At the r²SCAN level, interstitially incorporated Bi in amorphous La₂O₃ (charge state +1, averaged over the lowest-energy site in each cell) (remark: a learned potential made the glass) shows a net Bader charge of Bi of 0.60 e and a net spin moment of 0.0 μ_B.
According to r²SCAN, Bi_Ru substitutional defect in amorphous Ru₈₀P₂₀ (averaged over sites) (remark: a learned potential made the glass) has a net Bader charge of Bi of 0.49 e, a Bader region volume of the Bi atom of 17.5 Å³, a local magnetic moment of Bi of 0 μ_B and a distance from Bi to its nearest neighbor of 2.65 Å.